Q: What does r2SCAN meta-GGA give for P_S (site 1 of 2) in In3Se2S2 (space group R3m) (on 1 of 8 sublattice sites)?
A: The density of states within about 0.4 eV of the Fermi energy is 0.191 states/eV per atom.

Q: What does HSE06 hybrid DFT give for the Sr-La-Pd-In compound Sr9LaPd4In2 (space group C2/m) (two solute atoms far from each other) (remark: doubtful: it includes the strain energy of another functional's geometry)?
A: The pair interaction energy (negative = attractive) is 0.074 eV.